Compound & Case & Theory & Remark & Initial-state O 1s core-level binding energy shift relative to the O average in the defect-free film [eV] & Initial-state contribution to the O 1s binding energy shift, referenced to the same atom with no defect present [eV] \\
\hline
amorphous In-Ga oxide (In:Ga = 1:5) & O atom (bonded to 3 Ga; 2.02 Å from the defect) at an O vacancy (charge 0; the missing O was bonded to 3 Ga; nearest metals Ga at 1.5 Å, Ga at 1.6 Å, Ga at 2.1 Å, Ga at 3.3 Å and Ga at 3.4 Å) & r2SCAN & not checked against measurements; a learned potential made the glass; with the core hole its sign may differ & 0.17 & 0.34 \\
amorphous InGaZnO_x (In/Ga/Zn molar ratio 4/1/1) & O atom (bonded to 4 In; 2.71 Å from the defect) at an O vacancy holding one H (charge -1; as H on metal; the missing O was bonded to 4 In; nearest metals In at 1.8 Å, In at 2.1 Å, In at 2.5 Å, In at 2.5 Å and Ga at 3.4 Å) & r2SCAN & not checked against measurements; a learned potential made the glass; it may ionize in a larger cell; metals trap two of the electrons, and in HSE06 such forms are almost never as stable as charge +1; without the cell's charged background, about 0.2 eV higher per unit of positive charge; with the core hole its sign may differ & 0.54 & 0.36 \\
amorphous ternary oxide containing gallium and zinc in a mole ratio of 1 to 5 & O atom (bonded to 4 Zn; 2.58 Å from the defect) at interstitial H (charge -1; as H on metal; nearest metals Zn at 1.8 Å, Zn at 1.8 Å, Zn at 2.6 Å, Zn at 2.8 Å and Zn at 2.8 Å) & r2SCAN & not checked against measurements; a learned potential made the glass; usually not the lowest form at this charge; without the cell's charged background, about 0.2 eV higher per unit of positive charge; with the core hole its sign may differ & -0.13 & -0.33 \\
amorphous ternary oxide containing indium and gallium in a mole ratio of 1 to 2 & O atom (bonded to 1 In and 3 Ga; 2.41 Å from the defect) at interstitial H (charge +1; as a hydroxyl; nearest metals Ga at 2.4 Å, Ga at 2.5 Å, In at 2.5 Å, Ga at 2.6 Å and In at 2.8 Å) & r2SCAN & not checked against measurements; a learned potential made the glass; without the cell's charged background, about 0.2 eV higher per unit of positive charge; with the core hole its sign may differ & 0.68 & 0.03 \\
amorphous ternary oxide containing indium and zinc in a mole ratio of 5 to 1 & O atom (bonded to 2 In and 2 Zn; 3.92 Å from the defect) at an O vacancy (charge +2; the missing O was bonded to 4 In; nearest metals In at 1.8 Å, In at 2.4 Å, In at 2.9 Å, In at 3.0 Å and Zn at 3.2 Å) & r2SCAN & not checked against measurements; a learned potential made the glass; without the cell's charged background, about 0.2 eV higher per unit of positive charge; with the core hole its sign may differ & -0.51 & -0.39 \\
amorphous ternary oxide containing gallium and zinc in a mole ratio of 2 to 1 & O atom (bonded to 3 Ga; 3.23 Å from the defect) at an O vacancy (charge +2; the missing O was bonded to 3 Ga; nearest metals Ga at 1.7 Å, Ga at 1.9 Å, Ga at 2.5 Å, Ga at 3.3 Å and Zn at 3.3 Å) & r2SCAN & not checked against measurements; a learned potential made the glass; includes a lasting rearrangement of the glass; without the cell's charged background, about 0.2 eV higher per unit of positive charge; with the core hole its sign may differ & -0.01 & -0.02 \\
amorphous In-Ga-Zn oxide (In:Ga:Zn = 1:4:1) & O atom (bonded to 2 Ga and 2 Zn; 2.98 Å from the defect) at an O vacancy (charge +2; the missing O was bonded to 2 Ga and 1 Zn; nearest metals Zn at 2.0 Å, Ga at 2.4 Å, Ga at 3.0 Å, Zn at 3.5 Å and In at 3.6 Å) & r2SCAN & not checked against measurements; a learned potential made the glass; without the cell's charged background, about 0.2 eV higher per unit of positive charge; with the core hole its sign may differ & 0.33 & 0.26 \\
amorphous ternary oxide containing indium and gallium in a mole ratio of 2 to 1 & O atom (bonded to 2 In and 1 Ga; 2.52 Å from the defect) at interstitial H (charge +1; as a hydroxyl; nearest metals Ga at 2.6 Å, In at 2.7 Å, In at 2.8 Å, In at 2.8 Å and Ga at 3.1 Å) & r2SCAN & not checked against measurements; a learned potential made the glass; without the cell's charged background, about 0.2 eV higher per unit of positive charge; with the core hole its sign may differ & -0.07 & 0.19 \\
amorphous ternary oxide containing indium and zinc in a mole ratio of 1 to 1 & O atom (neighbours Zn at 1.92 Å (which has 4 O), Zn at 1.98 Å (4 O), In at 2.12 Å (5 O), In at 2.53 Å (5 O); 2.38 Å from the defect) at an O vacancy with one H 4.1 Å away (charge -1; as H on metal; the missing O was bonded to 2 In and 2 Zn; the metals nearest to the vacant site are Zn at 1.6 Å, In at 1.8 Å, In at 2.5 Å, In at 3.1 Å and Zn at 3.3 Å) & r2SCAN & not checked against measurements; a learned potential made the glass; metals trap two of the electrons, and in HSE06 such forms are almost never as stable as charge +1; without the cell's charged background, about 0.2 eV higher per unit of positive charge; with the core hole its sign may differ & -0.55 & -0.47 \\
amorphous ternary oxide containing indium and zinc in a mole ratio of 1 to 2 & O atom (bonded to 2 In and 2 Zn; 3.40 Å from the defect) at interstitial H (charge -1; as a hydroxyl; nearest metals Zn at 2.5 Å, In at 2.8 Å, Zn at 2.9 Å, Zn at 3.1 Å and In at 3.1 Å) & r2SCAN & not checked against measurements; a learned potential made the glass; it may ionize in a larger cell; metals trap two of the electrons, and in HSE06 such forms are almost never as stable as charge +1; without the cell's charged background, about 0.2 eV higher per unit of positive charge; with the core hole its sign may differ & -0.02 & 0.04 \\
Ga$_2$O$_3$ in the amorphous state & O atom (bonded to 3 Ga; 3.36 Å from the defect) at interstitial H (charge -1; as a hydroxyl; nearest metals Ga at 2.5 Å, Ga at 2.5 Å, Ga at 2.7 Å, Ga at 3.2 Å and Ga at 3.2 Å) & r2SCAN & not checked against measurements; a learned potential made the glass; metals trap two of the electrons; without the cell's charged background, about 0.2 eV higher per unit of positive charge; with the core hole its sign may differ & -0.05 & -0.58 \\
amorphous ternary oxide containing gallium and zinc in a mole ratio of 1 to 1 & O atom (bonded to 4 Zn; 1.65 Å from the defect) at interstitial H (charge +1; as a hydroxyl; nearest metals Ga at 2.4 Å, Zn at 2.6 Å, Zn at 2.6 Å, Ga at 2.6 Å and Zn at 2.7 Å) & r2SCAN & not checked against measurements; a learned potential made the glass; without the cell's charged background, about 0.2 eV higher per unit of positive charge; with the core hole its sign may differ & 0.05 & 0.34 \\
amorphous InGaZnO_x (In/Ga/Zn molar ratio 3/1/1) & O atom (bonded to 1 In and 2 Ga; to 2 In and 2 Ga without the defect; 3.61 Å from the defect) at an O vacancy (charge +2; the missing O was bonded to 2 In and 2 Zn; nearest metals Zn at 2.2 Å, In at 2.5 Å, Zn at 2.6 Å, In at 2.7 Å and Zn at 3.6 Å) & r2SCAN & not checked against measurements; a learned potential made the glass; without the cell's charged background, about 0.2 eV higher per unit of positive charge; with the core hole its sign may differ & 0.59 & 0.03 \\
amorphous Ga-Zn oxide (Ga:Zn = 1:2) & O atom (bonded to 4 Zn; 3.25 Å from the defect) at an O vacancy (charge +2; the missing O was bonded to 4 Zn; nearest metals Zn at 1.9 Å, Zn at 2.1 Å, Zn at 2.4 Å, Zn at 3.0 Å and Zn at 3.3 Å) & r2SCAN & not checked against measurements; a learned potential made the glass; without the cell's charged background, about 0.2 eV higher per unit of positive charge; with the core hole its sign may differ & 0.63 & -0.18 \\
amorphous ternary oxide containing indium and gallium in a mole ratio of 1 to 1 & O atom (of a hydroxyl; neighbours In at 2.09 Å (which has 6 O), In at 2.23 Å (5 O); H at 0.980 Å; 0.98 Å from the defect) at interstitial H (charge -1; as a hydroxyl; nearest metals Ga at 2.4 Å, In at 2.5 Å, In at 2.6 Å, Ga at 2.6 Å and Ga at 2.8 Å) & r2SCAN & not checked against measurements; a learned potential made the glass; it may ionize in a larger cell; metals trap two of the electrons, and in HSE06 such forms are almost never as stable as charge +1; includes a lasting rearrangement of the glass; without the cell's charged background, about 0.2 eV higher per unit of positive charge; with the core hole its sign may differ & -0.39 & 0.05 \\
amorphous InGaZnO_x (In/Ga/Zn molar ratio 1/1/4) & O atom (bonded to 2 In and 2 Zn; 1.67 Å from the defect) at interstitial H (charge +1; as a hydroxyl; nearest metals Zn at 2.4 Å, Zn at 2.4 Å, Zn at 2.4 Å, Zn at 2.6 Å and In at 2.7 Å) & r2SCAN & not checked against measurements; a learned potential made the glass; includes a lasting rearrangement of the glass; without the cell's charged background, about 0.2 eV higher per unit of positive charge; with the core hole its sign may differ & -0.47 & 0.18 \\